Relaxed structures from a DFT study of one V atom on free-standing monolayer 1H-MoTe2 with two Te vacancies, one in each face and as close as they can be

They can include metastable forms and reference structures, such as a clean host or a free molecule. Learned potentials proposed many of the starting structures, and made any amorphous part.

A slab (Mo21Te40V, net moment 3 μB), relaxed in r2SCAN+rVV10:
62
Lattice="15.928 3.0653 0 -10.6187 12.2614 0 0 0 18" pbc="T T F"
Te -6.855 12.123 7.048
Te 12.034 3.036 7.065
Te 0.017 6.091 7.145
Te -0.084 12.186 7.128
Te 5.25 3.041 7.187
Te 8.704 3.045 7.243
Te -3.49 5.992 7.212
Te 3.499 6.128 7.237
Te 10.536 6.146 7.185
Te 6.979 6.212 7.216
Te -5.209 9.09 7.178
Te -1.737 9.115 7.222
Te 8.801 9.262 7.239
Te 5.25 9.422 7.224
Te -3.511 12.199 7.182
Te 7.133 12.477 7.167
Te -1.782 2.657 7.303
Te 1.715 2.805 7.279
Te 1.843 9.307 7.254
Te 3.7 12.919 7.364
Mo 2.186 0.577 9
V 0.014 1.54 9
Mo 13.833 3.184 8.999
Mo 3.519 4.016 9
Mo -0.058 4.138 9
Mo 6.938 4.132 9
Mo 10.491 4.119 8.999
Mo -1.728 7.048 9
Mo 12.334 7.001 9
Mo -5.242 7.092 9
Mo 1.729 7.162 9
Mo 8.788 7.175 8.999
Mo 5.236 7.3 9
Mo -6.91 10.168 9
Mo -3.515 10.165 9
Mo -0.004 10.232 9
Mo 7.04 10.406 8.999
Mo 3.566 10.571 8.999
Mo -1.79 13.188 9
Mo -5.226 13.261 9
Mo 1.443 13.347 8.999
Mo 5.856 13.953 9
Te 3.7 12.919 10.636
Te -1.782 2.657 10.697
Te 1.715 2.805 10.721
Te 1.843 9.308 10.745
Te 5.25 3.041 10.812
Te 8.704 3.045 10.756
Te -3.49 5.992 10.787
Te 3.499 6.128 10.763
Te 10.536 6.146 10.814
Te 6.979 6.212 10.783
Te -5.209 9.09 10.822
Te -1.737 9.115 10.777
Te 8.801 9.262 10.76
Te 5.25 9.422 10.775
Te -3.51 12.198 10.817
Te 7.133 12.477 10.832
Te 12.034 3.036 10.933
Te 0.017 6.091 10.854
Te -0.084 12.186 10.871
Te -6.855 12.123 10.952

A slab (Mo21Te40), relaxed in r2SCAN+rVV10:
61
Lattice="15.928 3.0653 0 -10.6187 12.2614 0 0 0 18" pbc="T T F"
Te 12.2 3.048 7.146
Te -0.088 12.244 7.15
Te 7.123 12.403 7.141
Te 1.741 2.841 7.244
Te 5.262 3.076 7.192
Te 8.756 3.066 7.218
Te -3.495 6.003 7.215
Te 0.022 6.034 7.222
Te 3.511 6.144 7.223
Te 10.596 6.137 7.182
Te 7.027 6.201 7.218
Te -5.261 9.147 7.198
Te -1.747 9.141 7.225
Te 8.827 9.243 7.226
Te 1.827 9.312 7.244
Te 5.265 9.372 7.223
Te -7.109 12.224 7.153
Te -3.595 12.244 7.208
Te -1.694 2.61 7.349
Te 3.688 12.809 7.336
Mo 1.7 0.58 9.001
Mo 5.256 1.042 9
Mo 14.124 3.324 9
Mo 0.038 3.936 9
Mo 3.515 4.044 9
Mo 7.001 4.125 9
Mo 10.525 4.127 9
Mo 12.401 6.988 9
Mo -5.264 7.11 9
Mo -1.75 7.061 9
Mo 1.757 7.183 9
Mo 8.84 7.173 9
Mo 5.264 7.266 9
Mo -7.016 10.222 9
Mo -3.536 10.19 9
Mo -0.003 10.263 9
Mo 7.057 10.351 9
Mo 3.57 10.518 9
Mo -1.822 13.245 9
Mo 1.531 13.355 9
Mo 5.788 13.781 9
Te -1.694 2.61 10.651
Te 3.688 12.809 10.665
Te 1.742 2.841 10.757
Te 5.262 3.076 10.809
Te 8.756 3.066 10.782
Te -3.495 6.003 10.785
Te 0.022 6.034 10.779
Te 3.512 6.145 10.777
Te 10.596 6.137 10.818
Te 7.027 6.201 10.782
Te -5.261 9.147 10.802
Te -1.747 9.141 10.775
Te 8.827 9.243 10.774
Te 1.827 9.312 10.756
Te 5.265 9.372 10.777
Te -7.109 12.224 10.848
Te -3.595 12.244 10.792
Te 12.2 3.048 10.854
Te -0.088 12.244 10.85
Te 7.123 12.403 10.859
